Simulation summary

LuNi6Se8 (No. 225) by r2SCAN → lowest zone-center optical phonon frequency (negative if imaginary) 50.57 cm-1
V3NbCo2 (No. 123) by SevenNet-l3i5 (machine-learned potential) → lowest zone-center optical phonon frequency (negative if imaginary) 99.00 cm-1